{"formula": "one N atom on free-standing monolayer h-BN, single B vacancy with 3 rim atoms replaced by O", "xc": "HSE06-D3(BJ) on r2SCAN+rVV10 geometries", "remark": "r2SCAN+rVV10 missed the one such barrier measured; a trap on the path costs more to leave; the highest hop lies on one face, not in the crossing; the atom probably desorbs more easily than it passes; the top is a crossing of two spin states, not a saddle; changing places with one of the sheet's atoms may be far easier; partly strain, at r2SCAN+rVV10's lattice constant", "barrier to pass through the sheet from where it lands [eV]": 1.08}
{"formula": "single Cs atom on Se-deficient freestanding monolayer 1H-WSe2, two neighbouring Se atoms removed from the top surface", "xc": "rev-vdW-DF2 on r2SCAN+rVV10 geometries", "remark": "not checked against measurements", "barrier to pass through the sheet from where it lands (from above) [eV]": 9.75, "barrier to pass through the sheet from where it lands (from below) [eV]": 9.28}